DFT results

crystal	symmetry	system	theory	computed E_g [eV]
Ge₂SiN₄	Cc	under biaxial strain of -1.5% in the (001) plane	PBEsol	2.8